Simulation summary

crystal & space group & case & theory & IP [eV] \\
\hline
Ga$_{4}$N$_{3}$P & - & (11$\bar{2}$0)-oriented film, approximately 8 Å thick, indexed in the ordered unit cell, with As on the outermost P sites & HSE12 & 5.32 \\
Hg$_{3}$BeS$_{4}$ (100) & I$\bar{4}$2m, #121 & 8.4 Å thick film & DFT-PBEsol & 6.20 \\